DFT results

clean TiN(100), one impact of a neutral 25 eV Ar atom, normal-incidence trajectory aimed 0.1 Å off the highest atom (N), 0.10 Å from N at the top and 0.10 Å from Ti at depth 2.2 Å below the top, slab at 0 K, at the moment the force on the projectile is greatest | r2SCAN molecular dynamics (remark: one trajectory, not a mean) | force on the projectile 20.7 eV/Å | distance from the projectile to the nearest N atom 1.66 Å | depth of the projectile (below the host's highest atom, negative above it) -1.26 Å | kinetic energy of the projectile 10.52 eV
Si(100)-(2×1), with one Cl on each dimer atom, etch step Cl2(g) → Cl (held as an anion, near the surface but with no covalent bond to it) + Cl (on the site's own Si and its neighbour Ge), with the surface's Si-Ge parted (the first reaction of Cl2 near the Si-Ge back bond of (*Ge)2(*GeCl)SiCl; Ge in place of three of the site's Si neighbours), 1.18 nm² cell | r2SCAN+rVV10 (remark: its k-points omit Γ, so the gap may be too wide) | highest occupied level of the slab (before the step, relative to vacuum) -6.22 eV | lowest unoccupied level of the slab (before the step, relative to vacuum) -4.70 eV
Ga-site-doped GaSb (F-43m) with 5.5×10²⁰ Si atoms per cm³ (3.12% of that sublattice), regular array of uncharged dopant atoms, r2SCAN+rVV10-optimized cell of the undoped host, spin-orbit effects omitted | LAK on r2SCAN geometries (remark: not checked against measurements) | dopant scattering potential for electrons (rms matrix element times cell volume, between states 0.89 Å⁻¹ apart and 0.14 eV from the band edge) 94 eV Å³
V2N [P-31m], B migration by the interstitial mechanism, at the highest saddle for diffusion in three dimensions, B next to 6 V, host N displaced off the lattice sites | r2SCAN meta-GGA | Bader charge of B -1.51 e | Bader volume of B 10.6 Å³